{"compound": "CaFeLaMnO6", "space_group": "Pc, no. 7", "method": "r²SCAN+U", "iron electric field gradient (Vzz) [×10²¹ V/m²]": 0.27, "iron electric field gradient (EFG) asymmetry parameter": 0.98}
{"compound": "KPbBeBr5", "space_group": "C2/c", "method": "r²SCAN+rVV10", "volume [Å^3/atom]": 33}